| Formula | Space group | System | Functional | Remark | Result |
|---|---|---|---|---|---|
| Pd11AuAl18 | P31m | - | MS2 | - | near-Fermi-level density of states (DOS, window half-width ≈ 0.4 eV) 0.231 states/eV per atom |
| Li4Au2GaPb | R3m | Sn substituting for Pb, 1 in 4 | RPBE+D3 | - | near-Fermi-level density of states (DOS, window half-width ≈ 0.4 eV) 0.283 states/eV per atom |
| ZrTaTe4 | P-3m1 | Br substituting for Te (next to 3 Zr), 6.25% Br | rev-vdW-DF2 | - | near-Fermi-level density of states (DOS, window half-width ≈ 0.4 eV) 0.516 states/eV per atom |
| NbWMo2O8 | P1 | - | r²SCAN+rVV10 | - | near-Fermi-level density of states (DOS, window half-width ≈ 0.4 eV) 0.125 states/eV per atom |
| Pt2Se3Te | P3m1 | I substituting for Se (site 2 of 3), 16.7% I | r²SCAN+D3(BJ) | - | near-Fermi-level density of states (DOS, window half-width ≈ 0.4 eV) 0.367 states/eV per atom |
| Mg5Zn | P2/m | Li_{Zn}, 1 of 4 replaced | PBEsol | - | near-Fermi-level density of states (DOS, window half-width ≈ 0.4 eV) 0.369 states/eV per atom |
| LaSc7 | P-6m2 | - | r²SCAN | - | near-Fermi-level density of states (DOS, window half-width ≈ 0.4 eV) 1.584 states/eV per atom; maximum zone-centre phonon frequency ω_max of the modelled cell 207.0 1/cm |
| ordered Ta0.5Nb0.5N | P321 | - | RPBE | doubtful | near-Fermi-level density of states (DOS, window half-width ≈ 0.4 eV) 0.129 states/eV per atom |
| Ti2HfCN2 | Immm | Bi_{Ti}, 10% Bi-doped | PBEsol | - | near-Fermi-level density of states (DOS, window half-width ≈ 0.4 eV) 0.313 states/eV per atom |
| TiSTe | - | neutral V_{Te} in a sheet, supercell of 36 atoms at an in-plane biaxial strain of +3% | PBEsol | - | near-Fermi-level density of states (DOS, window half-width ≈ 0.4 eV) 0.474 states/eV per atom; spin polarization around the Fermi energy 13.88 %; total magnetization of the cell 1.546 μB; maximum site-projected spin moment 0.152 μB |
| Ag3Au5 | I4/mmm | neutral V_{Ag} (next to 4 Ag and 8 Au), 32-atom supercell | optB88-vdW | - | near-Fermi-level density of states (DOS, window half-width ≈ 0.4 eV) 0.261 states/eV per atom |
| Sr2TiNbO6 | P4/mmm | Co_{Ti}, 1 of 4 replaced | r²SCAN | - | near-Fermi-level density of states (DOS, window half-width ≈ 0.4 eV) 0.148 states/eV per atom; spin polarization around the Fermi energy -29.19 %; total magnetization of the cell 2.155 μB; maximum site-projected spin moment 2.380 μB |
| Sr2Sc2CAs2 | P-6m2 | - | r²SCAN+rVV10 | - | near-Fermi-level density of states (DOS, window half-width ≈ 0.4 eV) 0.209 states/eV per atom |
| Co3NiSi8 | I4/mmm | neutral Ni_{i}, 24-atom supercell | LDA | - | near-Fermi-level density of states (DOS, window half-width ≈ 0.4 eV) 0.223 states/eV per atom |
| ordered Ta0.5Nb0.5Mn2 | F-43m | neutral V_{Nb}, 24-atom supercell | r²SCAN | - | near-Fermi-level density of states (DOS, window half-width ≈ 0.4 eV) 0.961 states/eV per atom; spin polarization around the Fermi energy 35.77 %; maximum site-projected spin moment 1.804 μB |
| ordered Hf0.5Zr0.5SeTe | P3m1 | Bi_{Te} (next to 3 Zr), 12.5% Bi-doped | r²SCAN+D3(BJ)-ATM | - | near-Fermi-level density of states (DOS, window half-width ≈ 0.4 eV) 0.219 states/eV per atom |
| ordered Mg0.5Cd0.5Se0.25Te0.75 | Pmmm | neutral V_{Se}, 32-atom supercell | PBEsol | - | near-Fermi-level density of states (DOS, window half-width ≈ 0.4 eV) 0.123 states/eV per atom |
| ordered TiGe0.5Si1.5 | C2 | neutral V_{Ti} (next to 3 Ge and 7 Si), 36-atom supercell | PBE | - | near-Fermi-level density of states (DOS, window half-width ≈ 0.4 eV) 0.417 states/eV per atom |
| Zr4CdSnC2 | P-6m2 | Bi substituting for Sn, 1 in 4 | LDA | - | near-Fermi-level density of states (DOS, window half-width ≈ 0.4 eV) 0.488 states/eV per atom |
| Nb5MoN6 | P-6m2 | Bi_{Nb} (site 3 of 3), 5% Bi-doped | revPBE | - | near-Fermi-level density of states (DOS, window half-width ≈ 0.4 eV) 0.298 states/eV per atom |
| Ta2W4C5N | Cm | - | r²SCAN | - | near-Fermi-level density of states (DOS, window half-width ≈ 0.4 eV) 0.319 states/eV per atom; ΔE_mix vs. Amm2 TaW2N3 and Amm2 TaW2C3 -62.99 meV atom⁻¹ |
| WCoSi4 | P4/mmm | neutral Co_{i}, 24-atom supercell | PBEsol | - | near-Fermi-level density of states (DOS, window half-width ≈ 0.4 eV) 0.360 states/eV per atom; spin polarization around the Fermi energy -2.34 %; total magnetization of the cell 0.458 μB; maximum site-projected spin moment 0.286 μB |
| NiAl7 | Fmmm | - | r²SCAN | - | near-Fermi-level density of states (DOS, window half-width ≈ 0.4 eV) 0.358 states/eV per atom |
| TiCo2NiSi2 | Pmc2_1 | - | r²SCAN | - | near-Fermi-level density of states (DOS, window half-width ≈ 0.4 eV) 0.625 states/eV per atom |
| LiSb | P4/mmm | Au_{Li}, 1 of 16 replaced | rev-vdW-DF2 | doubtful | near-Fermi-level density of states (DOS, window half-width ≈ 0.4 eV) 0.356 states/eV per atom |
| TiN | - | O_{N}, 25% O-doped | PBE | - | near-Fermi-level density of states (DOS, window half-width ≈ 0.4 eV) 0.490 states/eV per atom |
| ordered Ta2Mo0.5W0.5CN2 | Cm | - | PBEsol | - | near-Fermi-level density of states (DOS, window half-width ≈ 0.4 eV) 0.124 states/eV per atom; ΔE_mix vs. Amm2 Ta2WCN2 and Amm2 Ta2MoCN2 -0.371 meV atom⁻¹ |
| PdAuAg6 | P4/mmm | neutral Au_{Pd}, 32-atom supercell | r²SCAN | - | near-Fermi-level density of states (DOS, window half-width ≈ 0.4 eV) 0.238 states/eV per atom |
| Li2Si | R-3m | As_{Si}, 1 of 8 replaced | PBE | - | near-Fermi-level density of states (DOS, window half-width ≈ 0.4 eV) 0.196 states/eV per atom |
| CoNiSi4 | R-3m | Ga_{Co}, 1 of 4 replaced | WC | - | near-Fermi-level density of states (DOS, window half-width ≈ 0.4 eV) 0.272 states/eV per atom |
| TiSnS2Te2 | P3m1 | neutral V_{Te} (next to 3 Ti), 24-atom supercell | r²SCAN+D3(BJ) | - | near-Fermi-level density of states (DOS, window half-width ≈ 0.4 eV) 0.551 states/eV per atom |
| L12 AgPt3 | Pm-3m | - | PBE | - | near-Fermi-level density of states (DOS, window half-width ≈ 0.4 eV) 0.901 states/eV per atom |